First-principles data

Task: estimate the r2SCAN+rVV10 result for GeTa2Te4 (space group P21/c).
Answer: nearest-neighbour Ge–Ta distance 2.78 Å and nearest-neighbour Ge–Te distance 2.80 Å